Simulation summary

crystal, space group, theory, result
K2EuI4, Pbam, r2SCAN+rVV10, cell volume per atom 43 Å^3/atom
Zr₅Ga₃, P6₃/mcm, r2SCAN, ρλ product along the least favorable axis 36.2 ×10⁻¹⁶ Ω m²; transport spin polarization -2 %